Calculated properties

## WMoS4 (R3m), +3% biaxial strain in the (0001) plane, other dimensions held
PBE+D3(BJ) results
mean NN distance: 2.426 Å
distance from sulfur to the closest atom in its first coordination shell: 2.423 Å
longest S bond length in the first coordination shell: 2.429 Å